Simulation summary

- Ni(iPr-amd)2(ads) → Ni(CH3CH(CH3)NC(CH3)NC(CH3)CH3)(iPr-amd)(ads) + H(ads) on C2H5-precovered (3.0 per nm²) Al/Ni-terminated NiAl(110), 1.64 nm² cell, iPr-amd: N,N'-diisopropylacetamidinate: optB88-vdW//rev-vdW-DF2 (remark: the same calculation in rev-vdW-DF2 missed its lab check on clean surfaces' barriers) activation barrier relative to the adsorbed reactant 1.20 eV, transition-state energy referenced to the vapor-phase reactant -0.67 eV
- the reaction SiOC(CF3)(CHC(CF3)(O))* → hfac* + Si* on Ir(100), hfac: hexafluoroacetylacetonate: r2SCAN+rVV10//rev-vdW-DF2 (remark: the same calculation in rev-vdW-DF2 missed its lab check) activation barrier relative to the adsorbed reactant 0.49 eV
- Rh(CH2CHCH2)3(a) → Rh(CH2CHCH2)2(CH2CHCH)(a) + H(a) on the Rh(100) facet: r2SCAN+rVV10//rev-vdW-DF2 (remark: the same calculation in rev-vdW-DF2 missed its lab check; a bond is so stretched that an adsorbate may be little more than its pieces; it probably has a faster way to split) activation barrier relative to the adsorbed reactant 0.24 eV
- the reaction Mo((CH3)3CN)2Cl2* → Mo((CH3)3CN)2Cl* + Cl* on Mo(110) precovered with 14.3 Al per nm², 1.75 nm² cell: optB88-vdW//rev-vdW-DF2 (remark: the same calculation in rev-vdW-DF2 missed its lab check on clean surfaces' barriers; an adsorbed state may be short-lived; it may split as it lands) activation barrier relative to the adsorbed reactant 0.10 eV
- reaction Ni(EtCp)* → Ni* + (EtCp)* on Al-terminated Ni2Al3(10-11): optB88-vdW//rev-vdW-DF2 (remark: the same calculation in rev-vdW-DF2 missed its lab check; the surface itself rearranges; DFT didn't follow the whole path) activation barrier relative to the adsorbed reactant 1.72 eV
- reaction Hdmap* → dmap* + H* on Al/Cu-terminated η2-CuAl(001) (axes b < c < a), Hdmap: 1-dimethylamino-2-propanol, dmap: 1-dimethylamino-2-propoxide: r2SCAN+rVV10//rev-vdW-DF2 (remark: the same calculation in rev-vdW-DF2 missed its lab check) activation barrier relative to the adsorbed reactant 0.43 eV, transition-state energy referenced to the vapor-phase reactant -1.25 eV
- reaction Co(tmeda)Cl2* → Co(CH3N(CH2)CH2CH2N(CH3)CH3)Cl2* + H* on Co/Si-terminated CoSi(100) precovered with 2.6 N(CH3)2 per nm², 1.56 nm² cell, tmeda: tetramethylethylenediamine: RPBE//rev-vdW-DF2 (remark: an adsorbed state may be short-lived; the barrier may be far too high, as the path may not begin at the reactant's lowest pose; the reactant is unbound in this method, so this means little) activation barrier relative to the adsorbed reactant 1.69 eV
- reaction Ru(cymene)(tmm)* → Ru(cymene)* + tmm* on Ru(0001) precovered with 1.9 tmm per nm², 1.59 nm² cell, cymene: p-cymene, tmm: trimethylenemethane: r2SCAN+rVV10//rev-vdW-DF2 (remark: the same calculation in rev-vdW-DF2 missed its lab check on clean surfaces' barriers; only an estimate, as no saddle converged) activation barrier relative to the adsorbed reactant 1.55 eV, transition-state energy referenced to the vapor-phase reactant 0.36 eV
- Co(CH2CHCH2)(CO)3* → Co(CH2CHCH2)(CO)2* + CO* step on Si-terminated CoSi2(111) already holding 5.4 CH3* per nm², 1.49 nm² cell: rev-vdW-DF2 (remark: this method missed its lab check on clean surfaces' barriers; the surface itself rearranges; only an estimate, as no saddle converged) activation barrier relative to the adsorbed reactant 1.06 eV
- SiHCl3* → SiCl3* + H* on the Si-terminated TaSi2(10-12) surface with 7.9 CH3/nm² preadsorbed, 1.53 nm² cell: RPBE//rev-vdW-DF2 (remark: the surface itself rearranges; the layer has a lower arrangement that the search missed; the barrier may be too low, as DFT didn't follow the whole path; the reactant is unbound in this method, so this means little) activation barrier relative to the adsorbed reactant 1.66 eV
- splitting of CNH* into NH* + C* on Si-terminated HfSi(210) (b < c < a axis setting): optB88-vdW//rev-vdW-DF2 (remark: the same calculation in rev-vdW-DF2 missed its lab check; the surface itself rearranges; a much lower path may exist) activation barrier relative to the adsorbed reactant 1.19 eV
- reaction Ni(acac)2* → Ni(acac)* + acac* on Ni/Si-terminated NiSi(010) (axes b < a < c), acac: acetylacetonate: RPBE//rev-vdW-DF2 (remark: the surface itself rearranges; the barrier may be far too high, as the path may not begin at the reactant's lowest pose; may include a sideways shift of the top layer, which this method favours) activation barrier relative to the adsorbed reactant 0.00 eV
- reaction Ti(N(CH3)2)2(NH2)(Cp)* → Ti(HN(CH3)2)(N(CH3)2)Cp(NH)* on N/Ti-terminated TiN(100): RPBE//rev-vdW-DF2 (remark: further bonds break past the saddle) activation barrier relative to the adsorbed reactant 1.24 eV
- WCl6* dissociation to WCl5* + Cl* over Cl-precovered (6.4 nm⁻²), Si-terminated tetragonal WSi2(112), 1.24 nm² cell: r2SCAN+rVV10//rev-vdW-DF2 (remark: the same calculation in rev-vdW-DF2 missed its lab check on clean surfaces' barriers; the surface itself rearranges; it may split as it lands; a ligand has nearly left the adsorbed molecule; the layer has a lower arrangement that the search missed; the barrier may be too high, as the path starts above the reactants' lowest state; the layer rearranges into a higher form than its reference, and a lower one may exist; may include a further rebuilding of the surface) activation barrier relative to the adsorbed reactant 0.25 eV
- reaction CO* → C* + O* on Ni-terminated δ-Ni2Si(100) (axes b < a < c) precovered with 5.7 CO per nm², 1.05 nm² cell: RPBE//rev-vdW-DF2 activation barrier relative to the adsorbed reactant 2.54 eV, reverse Ea relative to isolated adsorbed products 0.65 eV, transition-state energy referenced to the vapor-phase reactant 1.48 eV, ΔEa,app (covered − clean), with gas-phase reference states 0.25 eV